First-principles data

HSE06 hybrid DFT gives K2ScSbTe4 (P2/m) a theoretical VBM–CBM gap of 1.67 eV.
DFT (PBEsol) predicts that Ge2SiC (P-4m2) ([110] axis strained uniaxially by +0.75%) has a theoretical VBM–CBM gap of 0.00 eV.
PET-OMat-S (machine-learned potential) predicts that PdSbAs (Pmn2_1) (remark: doubtful: it relaxed to a cell whose proportions differ from the given one's by over 8%) has a bulk modulus K of 94 GPa.
r2SCAN meta-GGA gives stannite Cu2MnSnSe4 (I-42m) (+1% biaxial strain in the (001) plane) a total magnetic moment per atom of 0.62 μ_B/atom.
r2SCAN meta-GGA gives BaW2O6 (C2/m) (remark: without LO-TO splitting) a highest-frequency Γ mode without LO–TO splitting of 769 cm^-1.
DFT (PBEsol) predicts that FeRh2In (P4/mmm) (uniaxial ε_[100] = -4.5%, ε_⊥ = 0) (remark: without LO-TO splitting) has a highest-frequency Γ mode without LO–TO splitting of 250 cm^-1.
DFT (PBEsol) predicts that Ta2CoRu5 (I4/mmm) (pressurized to 1.5 GPa) has an atomic volume of 13.8 Å³ per atom.
EV93 gives L12 FeCu3 (remark: not the ground state) a total magnetic moment per atom of 0.66 μ_B/atom.
r2SCAN+rVV10 gives Ba2SrF6 (Immm) a heat of formation of -4.23 eV/atom.
PET-OMAD-S (machine-learned potential) gives chalcopyrite CuAlS2 (I-42d) (-1.5% biaxial strain in the (110) plane) an energy relative to the unstrained structure of 3.754 meV per atom and an average in-plane stress (tensile positive) of -2.245 GPa.
PET-OMAD-S+D3(BJ) (machine-learned potential) predicts that Cu2ZnSnS3Se (P1) ([010] axis strained uniaxially by -1%) has an energy relative to the unstrained structure of 0.261 meV per atom and a tension-positive uniaxial stress of -0.416 GPa.
rVV10 gives ordered MgBr0.5I1.5 (Pm) (uniaxial ε_[010] = +3%, ε_⊥ = 0) a theoretical VBM–CBM gap of 3.05 eV.
DFT (PBEsol) predicts that potassium hexafluoroarsenate (KAsF6) (R-3) ([0001] axis strained uniaxially by -1.5%) has an ε_s of 7.1.
PET-OMat-S (machine-learned potential) gives B7N6As (R3m) (remark: doubtful: the cell is unstable against strain in DFT) a C44 of 9.47 GPa and a Poisson's ratio from the Hill-averaged bulk and shear moduli of 0.257.
r2SCAN meta-GGA gives Al2NP (Pmn2_1) an atomic volume of 14.6 Å³ per atom.
GLLB-SC gives B2PAs (P-4m2) a theoretical VBM–CBM gap of 1.60 eV.